Computed values

RPBE + harmonic transition-state theory on rescaled r²SCAN geometries and vibrations run on TiTaN₂ (I4₁/amd, tetragonal), O hopping between interstitial positions, via kick-out of N by O, along the slowest diffusion direction, in the (001) plane (remark: not checked against measurements; the real crystal is probably full of vacancies, unlike this ideal one; one saddle of the network is mostly a move of host atoms, with an assumed prefactor; most of the impurity would be trapped at vacancies, so a measured diffusivity would be lower) finished: log₁₀ D (D in m²/s) at 100 °C = -23.0, log₁₀ D (D in m²/s) at 400 °C = -15.9, log₁₀ D (D in m²/s) at 800 °C = -12.6, diffusion activation energy Q (from the slope of the Arrhenius plot at 400 °C) = 1.18 eV, log10 of the diffusion pre-exponential factor D0 (m²/s) at 400 °C = -7.1
RPBE + harmonic transition-state theory on rescaled r²SCAN geometries and vibrations run on additional H atom in a-Ta₅₀Si₂₀N₃₀, averaged over cells, tunneling neglected (remark: not checked against measurements; for H in metallic glasses such barriers are mostly above the measured ones; a learned potential made the glass; may be off by several orders of magnitude) finished: log₁₀(D/m² s⁻¹) at 25 °C = -22.6, log₁₀(D/m² s⁻¹) at 100 °C = -19.3, log₁₀(D/m² s⁻¹) at 400 °C = -13.4
r²SCAN+rVV10 + harmonic transition-state theory on rescaled r²SCAN geometries and vibrations run on Nb₄N₃ (I4/mmm, tetragonal), F hopping between interstitial positions, stable site: F in place of N, N pushed out, slowest path, close to isotropic (remark: not checked against measurements; the lowest interstitial has a host atom off its site, which may take a high barrier to reach; most of the impurity would be trapped at vacancies, so a measured diffusivity would be lower) finished: log₁₀ D (D in m²/s) at 100 °C = -50.0, log₁₀ D (D in m²/s) at 400 °C = -30.6, log₁₀ D (D in m²/s) at 800 °C = -21.6, diffusion activation energy Q (from the slope of the Arrhenius plot at 400 °C) = 3.22 eV, log10 of the diffusion pre-exponential factor D0 (m²/s) at 400 °C = -6.5
r²SCAN + harmonic transition-state theory run on IrAl (Pm-3m, cubic), He hopping between interstitial positions (remark: not checked against measurements; the real crystal is probably full of vacancies, unlike this ideal one; most of the impurity would be trapped at vacancies, so a measured diffusivity would be lower) finished: log₁₀ D (D in m²/s) at 100 °C = -18.4, log₁₀ D (D in m²/s) at 400 °C = -12.9, log₁₀ D (D in m²/s) at 800 °C = -10.3, diffusion activation energy Q (from the slope of the Arrhenius plot at 400 °C) = 0.91 eV, log10 of the diffusion pre-exponential factor D0 (m²/s) at 400 °C = -6.0
RPBE + harmonic transition-state theory on rescaled r²SCAN geometries and vibrations run on additional Cl atom in a-Ir₄₅Ta₅₅, averaged over cells, tunneling neglected (remark: not checked against measurements; the glass itself settled at a site, which makes this unsure; a most stable site has a host atom moved to another place, and a lower one may have been missed; an unconverged hop may be higher; a site's energy may be too low, if the glass itself settled; for H in metallic glasses such barriers are mostly above the measured ones; a learned potential made the glass; may be off by several orders of magnitude) finished: log₁₀(D/m² s⁻¹) at 25 °C = -49.2, log₁₀(D/m² s⁻¹) at 100 °C = -40.7, log₁₀(D/m² s⁻¹) at 400 °C = -25.6
RPBE + harmonic transition-state theory on rescaled r²SCAN geometries and vibrations run on W (Pm-3n, cubic), Cl hopping between interstitial positions (remark: not checked against measurements; most of the impurity would be trapped at vacancies, so a measured diffusivity would be lower) finished: log₁₀ D (D in m²/s) at 100 °C = -19.1, log₁₀ D (D in m²/s) at 400 °C = -13.2, log₁₀ D (D in m²/s) at 800 °C = -10.5, diffusion activation energy Q (from the slope of the Arrhenius plot at 400 °C) = 0.98 eV, log10 of the diffusion pre-exponential factor D0 (m²/s) at 400 °C = -5.9
r²SCAN+rVV10 + harmonic transition-state theory on rescaled r²SCAN geometries and vibrations run on VSi₂ (P6₂22, hexagonal), C hopping between interstitial positions, slowest direction, parallel to [001] (remark: not checked against measurements; reaching this path from the most stable site may cost more) finished: log₁₀ D (D in m²/s) at 100 °C = -25.4, log₁₀ D (D in m²/s) at 400 °C = -16.7, log₁₀ D (D in m²/s) at 800 °C = -12.6, diffusion activation energy Q (from the slope of the Arrhenius plot at 400 °C) = 1.46 eV, log10 of the diffusion pre-exponential factor D0 (m²/s) at 400 °C = -5.7
PBEsol + harmonic transition-state theory on rescaled r²SCAN geometries and vibrations run on TaN (P-6m2, hexagonal), Cl hopping between interstitial positions, resting configuration: Cl substituting for N, displaced N atom pushed off its site, minimum-diffusivity direction within the (001) plane (remark: not checked against measurements; the small cell strains the interstitial, raising its energy; the small cell strains the saddle, raising its energy; a lower path may have been missed; most of the impurity would be trapped at vacancies, so a measured diffusivity would be lower; reaching this path from the most stable site may cost more) finished: log₁₀ D (D in m²/s) at 100 °C = -62.2, log₁₀ D (D in m²/s) at 400 °C = -37.4, log₁₀ D (D in m²/s) at 800 °C = -25.9, diffusion activation energy Q (from the slope of the Arrhenius plot at 400 °C) = 4.12 eV, log10 of the diffusion pre-exponential factor D0 (m²/s) at 400 °C = -6.6
PBEsol + harmonic transition-state theory on rescaled r²SCAN geometries and vibrations run on MoSi2 (I4/mmm), B migration by the interstitial mechanism, in the fastest direction, along [001] (remark: not checked against measurements; most of the impurity would be trapped at vacancies, so a measured diffusivity would be lower) finished: log₁₀ D (D in m²/s) at 100 °C = -35.5, log₁₀ D (D in m²/s) at 400 °C = -22.3, log₁₀ D (D in m²/s) at 800 °C = -16.2, diffusion activation energy Q (from the slope of the Arrhenius plot at 400 °C) = 2.18 eV, log10 of the diffusion pre-exponential factor D0 (m²/s) at 400 °C = -6.0
r²SCAN + harmonic transition-state theory run on V₂AlC (P6₃/mmc, hexagonal), O hopping between interstitial positions, slowest direction, parallel to [001] (remark: not checked against measurements; one saddle of the network is mostly a move of host atoms, with an assumed prefactor) finished: log₁₀ D (D in m²/s) at 100 °C = -81.1, log₁₀ D (D in m²/s) at 400 °C = -47.3, log₁₀ D (D in m²/s) at 800 °C = -31.6, diffusion activation energy Q (from the slope of the Arrhenius plot at 400 °C) = 5.62 eV, log10 of the diffusion pre-exponential factor D0 (m²/s) at 400 °C = -5.2
r²SCAN+rVV10 + harmonic transition-state theory on rescaled r²SCAN geometries and vibrations run on RhSi (Pnma, orthorhombic), Cl hopping between interstitial positions, Cl sitting on an Si site, Si displaced, lowest-diffusivity direction, parallel to [100] (remark: not checked against measurements; the small cell strains the saddle, raising its energy; the barrier for three-dimensional diffusion is at rougher settings; one hop wasn't confirmed by a DFT saddle, so a barrier may be higher; most of the impurity would be trapped at vacancies, so a measured diffusivity would be lower) finished: log₁₀ D (D in m²/s) at 100 °C = -27.8, log₁₀ D (D in m²/s) at 400 °C = -18.4, log₁₀ D (D in m²/s) at 800 °C = -14.1, diffusion activation energy Q (from the slope of the Arrhenius plot at 400 °C) = 1.55 eV, log10 of the diffusion pre-exponential factor D0 (m²/s) at 400 °C = -6.8
PBEsol + harmonic transition-state theory on rescaled r²SCAN geometries and vibrations run on Os (P6₃/mmc, hexagonal), F hopping between interstitial positions, along the slowest direction, in the (001) plane (remark: not checked against measurements; most of the impurity would be trapped at vacancies, so a measured diffusivity would be lower; reaching this path from the most stable site may cost more) finished: log₁₀ D (D in m²/s) at 100 °C = -23.5, log₁₀ D (D in m²/s) at 400 °C = -15.9, log₁₀ D (D in m²/s) at 800 °C = -12.3, diffusion activation energy Q (from the slope of the Arrhenius plot at 400 °C) = 1.28 eV, log10 of the diffusion pre-exponential factor D0 (m²/s) at 400 °C = -6.3
r²SCAN + harmonic transition-state theory run on Ti₅Si₃ (P6₃/mcm, hexagonal), Ar hopping between interstitial positions, along the slowest direction, in the (001) plane (remark: not checked against measurements; one saddle of the network is mostly a move of host atoms, with an assumed prefactor) finished: log₁₀ D (D in m²/s) at 100 °C = -86.6, log₁₀ D (D in m²/s) at 400 °C = -50.4, log₁₀ D (D in m²/s) at 800 °C = -33.6, diffusion activation energy Q (from the slope of the Arrhenius plot at 400 °C) = 6.01 eV, log10 of the diffusion pre-exponential factor D0 (m²/s) at 400 °C = -5.4
r²SCAN + harmonic transition-state theory run on additional N atom in a-W₂C, averaged over cells, tunneling neglected (remark: not checked against measurements; a most stable site has a host atom moved to another place, and a lower one may have been missed; the chain of hops may not join up in DFT; for H in metallic glasses such barriers are mostly above the measured ones; a learned potential made the glass; may be off by several orders of magnitude) finished: log₁₀(D/m² s⁻¹) at 25 °C = -52.0, log₁₀(D/m² s⁻¹) at 100 °C = -42.8, log₁₀(D/m² s⁻¹) at 400 °C = -26.6
RPBE + harmonic transition-state theory on rescaled r²SCAN geometries and vibrations run on an extra C atom in amorphous Ta50C25N25, mean over cells, no tunneling (remark: not checked against measurements; a most stable site has a host atom moved to another place, and a lower one may have been missed; one hop may have a higher saddle; exchange with the host's own atoms wasn't searched, and may be easier; for H in metallic glasses such barriers are mostly above the measured ones; a learned potential made the glass; may be off by several orders of magnitude) finished: log₁₀(D/m² s⁻¹) at 25 °C = -57.2, log₁₀(D/m² s⁻¹) at 100 °C = -47.0, log₁₀(D/m² s⁻¹) at 400 °C = -29.0
PBEsol + harmonic transition-state theory on rescaled r²SCAN geometries and vibrations run on MoN (Pnma), B migration by the interstitial mechanism, at rest B takes a site of N and pushes that atom out, in the fastest direction, along [001] (remark: not checked against measurements; most of the impurity would be trapped at vacancies, so a measured diffusivity would be lower) finished: log₁₀ D (D in m²/s) at 100 °C = -25.0, log₁₀ D (D in m²/s) at 400 °C = -16.5, log₁₀ D (D in m²/s) at 800 °C = -12.7, diffusion activation energy Q (from the slope of the Arrhenius plot at 400 °C) = 1.39 eV, log10 of the diffusion pre-exponential factor D0 (m²/s) at 400 °C = -6.1
PBEsol + harmonic transition-state theory on rescaled r²SCAN geometries and vibrations run on PtAl₂ (Fm-3m, cubic), Ar hopping between interstitial positions, resting state: Ar_Pt + kicked-out Pt (remark: not checked against measurements; the lowest interstitial has a host atom off its site, which may take a high barrier to reach; in the undisturbed crystal it would dissolve less, bind to vacancies much more strongly and perhaps move faster; the saddle has a very soft mode, so its vibrations are rough; one saddle of the network is mostly a move of host atoms, with an assumed prefactor; reaching this path from the most stable site may cost more) finished: log₁₀ D (D in m²/s) at 100 °C = -29.0, log₁₀ D (D in m²/s) at 400 °C = -19.1, log₁₀ D (D in m²/s) at 800 °C = -14.5, diffusion activation energy Q (from the slope of the Arrhenius plot at 400 °C) = 1.65 eV, log10 of the diffusion pre-exponential factor D0 (m²/s) at 400 °C = -6.7
PBEsol + harmonic transition-state theory on rescaled r²SCAN geometries and vibrations run on Ni2Al3 (P-3m1), S migration by the interstitial mechanism, at rest S takes a site of Ni and pushes that atom out, in the slowest direction, along [001] (remark: not checked against measurements; the lowest interstitial has a host atom off its site, which may take a high barrier to reach; in the undisturbed crystal it would dissolve less, bind to vacancies more strongly and perhaps move faster; one saddle of the network is mostly a move of host atoms, with an assumed prefactor; reaching this path from the most stable site may cost more) finished: log₁₀ D (D in m²/s) at 100 °C = -42.6, log₁₀ D (D in m²/s) at 400 °C = -26.3, log₁₀ D (D in m²/s) at 800 °C = -18.8, diffusion activation energy Q (from the slope of the Arrhenius plot at 400 °C) = 2.71 eV, log10 of the diffusion pre-exponential factor D0 (m²/s) at 400 °C = -6.1
RPBE + harmonic transition-state theory on rescaled r²SCAN geometries and vibrations run on VN (P-6m2, hexagonal), Cl hopping between interstitial positions, resting configuration: Cl substituting for N, displaced N atom pushed off its site, minimum-diffusivity direction within the (001) plane (remark: not checked against measurements; the lowest interstitial has a host atom off its site, which may take a high barrier to reach; in the undisturbed crystal it would dissolve less, bind to vacancies much more strongly and perhaps move faster; the small cell strains the interstitial, raising its energy; the small cell strains the saddle, raising its energy; one saddle of the network is mostly a move of host atoms, with an assumed prefactor; a lower path may have been missed; most of the impurity would be trapped at vacancies, so a measured diffusivity would be lower) finished: log₁₀ D (D in m²/s) at 100 °C = -72.0, log₁₀ D (D in m²/s) at 400 °C = -42.8, log₁₀ D (D in m²/s) at 800 °C = -29.3, diffusion activation energy Q (from the slope of the Arrhenius plot at 400 °C) = 4.84 eV, log10 of the diffusion pre-exponential factor D0 (m²/s) at 400 °C = -6.6
RPBE + harmonic transition-state theory on rescaled r²SCAN geometries and vibrations run on TiB₂ (P6/mmm, hexagonal), Cl hopping between interstitial positions, slowest direction, parallel to [001] (remark: not checked against measurements; the barrier for three-dimensional diffusion is at rougher settings; one hop wasn't confirmed by a DFT saddle, so a barrier may be higher; most of the impurity would be trapped at vacancies, so a measured diffusivity would be lower) finished: log₁₀ D (D in m²/s) at 100 °C = -34.4, log₁₀ D (D in m²/s) at 400 °C = -21.8, log₁₀ D (D in m²/s) at 800 °C = -15.9, diffusion activation energy Q (from the slope of the Arrhenius plot at 400 °C) = 2.09 eV, log10 of the diffusion pre-exponential factor D0 (m²/s) at 400 °C = -6.1